First-principles data

Compound	Space group	Functional	ε∞ (r2SCAN)	measured
Rb2BiTaO6	Fm-3m	DFT-r2SCAN	5.52	-
chalcopyrite copper gallium ditelluride	-	DFT-r2SCAN	11.71	electronic permittivity = 8 (chalcopyrite, from refractive index squared)